Simulation summary

DD-PBE0 on HSE06 geometries gives Hf incorporated on the La sublattice neighboring Hf incorporated on the La sublattice in hexagonal La₂O₃ (charge -1, spin 1/2, about C1 symmetry, nucleus: La with 7 O at 2.29 to 2.66 Å, 6.62 Å from the atom with the most spin) (remark: this charge is never the stable one; the cell is far too small for this state; the isotropic part lacks core polarization) an isotropic ¹³⁹La hyperfine coupling a of 22.8 MHz and an axial ¹³⁹La hyperfine coupling b (A∥ = a + 2b) of -0.42 MHz.